Compound	Symmetry	Theory	Poisson's ratio (Voigt–Reuss–Hill average)	Speed of sound (longitudinal, polycrystalline) [km/s]	Polycrystalline transverse sound velocity [km/s]	Elastic Debye temperature θD [K]
TiFeB2	Amm2	DFT (PBEsol)	0.209	9.045	5.487	866.9
K2PtCl6-type K₂SiH₆	-	r2SCAN meta-GGA	0.246	4.893	2.839	399.8